With r2SCAN, we obtain for NaBeBN2 (Fmmm) a static dielectric constant ε0 of 7.6. Calculations on CsRb2LuF6 (Pc) with r2SCAN yield a static dielectric constant ε0 of 7.9.